With r2SCAN+rVV10, we obtain for SiH2Cl2 on unpassivated, bare Re(0001) (non-dissociative adsorption, θ = 0.95 nm⁻²) (remark: partly dissociated, with a bond stretched by over 18%; at best metastable, as a reacted form is lower in r2SCAN+rVV10) a shortest Si-Re bond length between adsorbate and surface of 2.43 Å, a shortest Cl-Re bond length between adsorbate and surface of 2.66 Å, a shortest H-Re bond length between adsorbate and surface of 1.77 Å, a largest adsorption-induced change in Si-H bond length of 0.281 Å and a largest adsorption-induced change in Si-Cl bond length of 0.120 Å.